DFT results

Calculations on Mo₅Ge₃ [P6₃/mcm] with HSE06+D3 yield a formation enthalpy of -0.08 eV per atom.